First-principles data

We ran LAK on r²SCAN geometries on an O atom (bonded to 2 In and 1 Ga at 1.84 to 2.04 Å) in amorphous InGaZnO4 quenched at 3 K/ps (defect-free, melt-quenched sample 1) (remark: such values missed their lab check; a learned potential made the glass) and found that its electric quadrupole coupling constant C_Q of the O-17 nucleus is 4.73 MHz.